Simulation summary

binary-encounter-Bethe (BEB) theory on Hartree-Fock orbitals with an ωB97M-V threshold run on gaseous CF3Cl, name: chlorotrifluoromethane (remark: not checked against measurements) finished: total electron impact ionisation cross-section at 15 eV = 0.311 Å², total electron impact ionisation cross-section at 20 eV = 1.18 Å², total electron impact ionisation cross-section at 30 eV = 3.24 Å², total electron impact ionisation cross-section at 50 eV = 5.61 Å², total electron impact ionisation cross-section at 70 eV = 6.55 Å², total electron impact ionisation cross-section at 100 eV = 6.92 Å²
binary-encounter-Bethe (BEB) theory on Hartree-Fock orbitals with an ωB97M-V threshold run on gaseous BCl(OH)2, name: chlorodihydroxyborane (remark: not checked against measurements) finished: total electron impact ionisation cross-section at 15 eV = 0.479 Å², total electron impact ionisation cross-section at 20 eV = 1.91 Å², total electron impact ionisation cross-section at 30 eV = 4.41 Å², total electron impact ionisation cross-section at 50 eV = 6.80 Å², total electron impact ionisation cross-section at 70 eV = 7.54 Å², total electron impact ionisation cross-section at 100 eV = 7.61 Å²
binary-encounter-Bethe (BEB) theory on Hartree-Fock orbitals with an ωB97M-V threshold run on gaseous ClF, name: chlorine monofluoride (remark: not checked against measurements) finished: total electron impact ionisation cross-section at 15 eV = 0.335 Å², total electron impact ionisation cross-section at 20 eV = 1.01 Å², total electron impact ionisation cross-section at 30 eV = 2.28 Å², total electron impact ionisation cross-section at 50 eV = 3.54 Å², total electron impact ionisation cross-section at 70 eV = 3.95 Å², total electron impact ionisation cross-section at 100 eV = 4.02 Å²
binary-encounter-Bethe (BEB) theory on Hartree-Fock orbitals with an ωB97M-V threshold run on gaseous CF3CN, name: trifluoroacetonitrile (remark: not checked against measurements) finished: total electron impact ionisation cross-section at 15 eV = 0.0987 Å², total electron impact ionisation cross-section at 20 eV = 0.758 Å², total electron impact ionisation cross-section at 30 eV = 2.69 Å², total electron impact ionisation cross-section at 50 eV = 5.10 Å², total electron impact ionisation cross-section at 70 eV = 6.15 Å², total electron impact ionisation cross-section at 100 eV = 6.64 Å²
binary-encounter-Bethe (BEB) theory on Hartree-Fock orbitals with an ωB97M-V threshold run on gaseous AlF3(CO), name: carbonyltrifluoroaluminium (remark: not checked against measurements; its ionization threshold is unsure) finished: total electron impact ionisation cross-section at 15 eV = 0.0283 Å², total electron impact ionisation cross-section at 20 eV = 0.588 Å², total electron impact ionisation cross-section at 30 eV = 2.88 Å², total electron impact ionisation cross-section at 50 eV = 5.46 Å², total electron impact ionisation cross-section at 70 eV = 6.60 Å², total electron impact ionisation cross-section at 100 eV = 7.14 Å²
binary-encounter-Bethe (BEB) theory on Hartree-Fock orbitals with an ωB97M-V threshold run on gaseous CH3CHF2, name: 1,1-difluoroethane (remark: not checked against measurements) finished: total electron impact ionisation cross-section at 15 eV = 0.143 Å², total electron impact ionisation cross-section at 20 eV = 0.978 Å², total electron impact ionisation cross-section at 30 eV = 3.04 Å², total electron impact ionisation cross-section at 50 eV = 5.29 Å², total electron impact ionisation cross-section at 70 eV = 6.15 Å², total electron impact ionisation cross-section at 100 eV = 6.45 Å²
binary-encounter-Bethe (BEB) theory on Hartree-Fock orbitals with an ωB97M-V threshold run on gaseous GaF3, name: gallium trifluoride (remark: not checked against measurements; its ionization threshold is unsure) finished: total electron impact ionisation cross-section at 15 eV = 0.00338 Å², total electron impact ionisation cross-section at 20 eV = 0.505 Å², total electron impact ionisation cross-section at 30 eV = 2.10 Å², total electron impact ionisation cross-section at 50 eV = 3.95 Å², total electron impact ionisation cross-section at 70 eV = 4.85 Å², total electron impact ionisation cross-section at 100 eV = 5.35 Å²
binary-encounter-Bethe (BEB) theory on Hartree-Fock orbitals with an ωB97M-V threshold run on gaseous GeHF3, name: trifluorogermane (remark: not checked against measurements) finished: total electron impact ionisation cross-section at 15 eV = 0.0354 Å², total electron impact ionisation cross-section at 20 eV = 0.509 Å², total electron impact ionisation cross-section at 30 eV = 2.28 Å², total electron impact ionisation cross-section at 50 eV = 4.25 Å², total electron impact ionisation cross-section at 70 eV = 5.09 Å², total electron impact ionisation cross-section at 100 eV = 5.49 Å²
binary-encounter-Bethe (BEB) theory on Hartree-Fock orbitals with an ωB97M-V threshold run on gaseous AsF3, name: arsenic trifluoride (remark: not checked against measurements) finished: total electron impact ionisation cross-section at 15 eV = 0.135 Å², total electron impact ionisation cross-section at 20 eV = 0.602 Å², total electron impact ionisation cross-section at 30 eV = 2.32 Å², total electron impact ionisation cross-section at 50 eV = 4.24 Å², total electron impact ionisation cross-section at 70 eV = 5.07 Å², total electron impact ionisation cross-section at 100 eV = 5.46 Å²
binary-encounter-Bethe (BEB) theory on Hartree-Fock orbitals with an ωB97M-V threshold run on gaseous ReO3F, name: fluorotrioxorhenium (remark: not checked against measurements; Hartree-Fock's electronic state may differ from DFT's) finished: total electron impact ionisation cross-section at 15 eV = 0.144 Å², total electron impact ionisation cross-section at 20 eV = 1.12 Å², total electron impact ionisation cross-section at 30 eV = 3.62 Å², total electron impact ionisation cross-section at 50 eV = 6.29 Å², total electron impact ionisation cross-section at 70 eV = 7.38 Å², total electron impact ionisation cross-section at 100 eV = 7.87 Å²
binary-encounter-Bethe (BEB) theory on Hartree-Fock orbitals with an ωB97M-V threshold run on gaseous BF3(OMe2), name: (dimethyl ether)trifluoroboron (remark: not checked against measurements) finished: total electron impact ionisation cross-section at 15 eV = 0.178 Å², total electron impact ionisation cross-section at 20 eV = 1.37 Å², total electron impact ionisation cross-section at 30 eV = 4.76 Å², total electron impact ionisation cross-section at 50 eV = 8.51 Å², total electron impact ionisation cross-section at 70 eV = 10.0 Å², total electron impact ionisation cross-section at 100 eV = 10.6 Å²
binary-encounter-Bethe (BEB) theory on Hartree-Fock orbitals with an ωB97M-V threshold run on gaseous [NbF5]2, name: niobium pentafluoride dimer (remark: not checked against measurements; its ionization threshold is unsure; Hartree-Fock's electronic state may differ from DFT's) finished: total electron impact ionisation cross-section at 15 eV = 0.00168 Å², total electron impact ionisation cross-section at 20 eV = 0.760 Å², total electron impact ionisation cross-section at 30 eV = 5.14 Å², total electron impact ionisation cross-section at 50 eV = 10.5 Å², total electron impact ionisation cross-section at 70 eV = 13.2 Å², total electron impact ionisation cross-section at 100 eV = 14.8 Å²
binary-encounter-Bethe (BEB) theory on Hartree-Fock orbitals with an ωB97M-V threshold run on gaseous NbF4(NCO), name: tetrafluoro(isocyanato)niobium (remark: not checked against measurements; Hartree-Fock's electronic state may differ from DFT's) finished: total electron impact ionisation cross-section at 15 eV = 0.219 Å², total electron impact ionisation cross-section at 20 eV = 1.04 Å², total electron impact ionisation cross-section at 30 eV = 4.25 Å², total electron impact ionisation cross-section at 50 eV = 7.86 Å², total electron impact ionisation cross-section at 70 eV = 9.51 Å², total electron impact ionisation cross-section at 100 eV = 10.3 Å²
binary-encounter-Bethe (BEB) theory on Hartree-Fock orbitals with an ωB97M-V threshold run on gaseous CH2FCH2F, name: 1,2-difluoroethane (remark: not checked against measurements) finished: total electron impact ionisation cross-section at 15 eV = 0.176 Å², total electron impact ionisation cross-section at 20 eV = 0.970 Å², total electron impact ionisation cross-section at 30 eV = 3.03 Å², total electron impact ionisation cross-section at 50 eV = 5.30 Å², total electron impact ionisation cross-section at 70 eV = 6.18 Å², total electron impact ionisation cross-section at 100 eV = 6.50 Å²
binary-encounter-Bethe (BEB) theory on Hartree-Fock orbitals with an ωB97M-V threshold run on gaseous TaOF3, name: trifluorooxotantalum (remark: not checked against measurements; Hartree-Fock's electronic state may differ from DFT's) finished: total electron impact ionisation cross-section at 15 eV = 0.242 Å², total electron impact ionisation cross-section at 20 eV = 1.02 Å², total electron impact ionisation cross-section at 30 eV = 3.30 Å², total electron impact ionisation cross-section at 50 eV = 5.75 Å², total electron impact ionisation cross-section at 70 eV = 6.86 Å², total electron impact ionisation cross-section at 100 eV = 7.40 Å²
binary-encounter-Bethe (BEB) theory on Hartree-Fock orbitals with an ωB97M-V threshold run on gaseous SOF2, name: thionyl fluoride (remark: not checked against measurements) finished: total electron impact ionisation cross-section at 15 eV = 0.134 Å², total electron impact ionisation cross-section at 20 eV = 0.673 Å², total electron impact ionisation cross-section at 30 eV = 2.30 Å², total electron impact ionisation cross-section at 50 eV = 4.23 Å², total electron impact ionisation cross-section at 70 eV = 5.07 Å², total electron impact ionisation cross-section at 100 eV = 5.46 Å²